{"compound": "V_O with NH added, near the amorphous HfO2/amorphous In2O3 interface", "system": "depth in a-In2O3 = 1.3 Å, relative to interface 1", "method": "TASK", "remark": "one site in one model; shallow levels aren't counted; the passivant doesn't stay bonded at the defect; the defect moves or rebonds away from this site; includes a wider rearrangement of the stack; a more oxidized form may be more stable; its depth differs with its charge", "preferred charge state for a Fermi level at the valence band top of amorphous In2O3 [e]": 6}